Calculated properties

formula; system; theory; remark; relative energy of substitutional B, referenced to the most stable B state there [eV]; energy of B in the interstitial position above its ground-state configuration there [eV]
volume diffusion of boron in iridium; -; RPBE; the same calculation in r2SCAN missed its lab check; 0.68; 0.00
B diffusion along the coincidence interface of Mo(110) with Ti-terminated TiN(111); 14:13 lattice match, 0.8° rotation, strains of 0.2% and -2.7% in TiN; r2SCAN; "this method missed its lab check; an idealized interface"; 1.48; 0.00